DFT results

NiSbO4 (I41md)
functional: DFT-PBEsol
enthalpy of formation: -1.15 eV/atom

Mn-Fe-Au-Zn compound MnFe3Au8Zn4 (Pm-3m, no. 221)
functional: MS2
remark: doubtful: it includes the strain energy of another functional's geometry
enthalpy of formation: -0.10 eV/atom

BaSb2Ga2O7 (R32, no. 155)
functional: DFT-PBEsol
enthalpy of formation: -1.93 eV/atom

Ti3FeIr2 (P4/mmm)
functional: DFT (LDA)
remark: doubtful: it includes the strain energy of another functional's geometry
enthalpy of formation: -0.75 eV/atom

Ge2Sb3O10 (C2/m, no. 12)
functional: SevenNet-l3i5 (machine-learned potential)
enthalpy of formation: -1.30 eV/atom

Os-Ru-Pd compound OsRu2Pd4 (C2/m, no. 12)
functional: DFT (LDA)
remark: doubtful: it includes the strain energy of another functional's geometry
enthalpy of formation: 0.15 eV/atom

Ti-Ru-Ni-Al compound Ti3Ru3Ni2Al2 (Amm2, no. 38)
functional: DFT-HSE06
remark: doubtful: it includes the strain energy of another functional's geometry
enthalpy of formation: -0.81 eV/atom

Nb-Rh-Zn compound Nb2Rh9Zn (P4/mmm, no. 123)
functional: DFT-HSE06
enthalpy of formation: -0.56 eV/atom

V-Cr-Al compound V3Cr2Al2 (R-3m, no. 166)
functional: DFT-PBEsol
enthalpy of formation: -0.10 eV/atom

Hf2Al (I4/mcm)
functional: BLYP
remark: doubtful: it includes the strain energy of another functional's geometry
enthalpy of formation: -0.24 eV/atom

Ta-W compound TaW2 (P63/mmc, no. 194)
functional: r2SCAN+SOC
enthalpy of formation: 0.08 eV/atom

BaAu2Al3 (C2/m)
functional: DFT-PBEsol
enthalpy of formation: -0.53 eV/atom

Sc3ZnS (Cmcm)
functional: PET-MAD-S 1.6 (machine-learned potential)
enthalpy of formation: -1.01 eV/atom

PdAgZn2 (Fm-3m)
functional: r2SCAN+D3(BJ)
enthalpy of formation: -0.31 eV/atom

MoWPt6Cu4 (I4/mmm)
functional: optPBE-vdW
enthalpy of formation: -0.23 eV/atom

yttrium gallium oxide (Y3GaO) (Cmcm, no. 63)
functional: r2SCAN+rVV10
enthalpy of formation: -1.63 eV/atom